Simulation summary

formula, symmetry, system, method, remark, result
CoPd, R-3m, -, DFT-PBE, -, lattice constant a 2.680 Å; lattice constant c 12.89 Å; density 10.28 g/cm³; mean distance to the nearest neighbour 2.647 Å; shortest distance between two atoms 2.647 Å
trigonal ordered Ge0.25Si0.75, "P3m1, No. 156", -, DFT (LDA), -, volume 20.3 Å³ per atom
rhombohedral GST-124, "R-3m, No. 166", "neutral antimony vacancy, 28-atom supercell, referenced to the pure elements", PET-OMat-S (machine-learned potential), -, formation energy 0.25 eV
Cd2STe, P3m1, -, DFT-r2SCAN, doubtful: it includes the strain energy of another functional's geometry, formation energy -0.64 eV per atom